Simulation summary

MgSeO4 in Cmcm, interstitial H, in equilibrium with the phases into which the crystal would decompose; r²SCAN with HSE06 band edges; defect formation energy with EF halfway between the VBM and CBM: 1.23 eV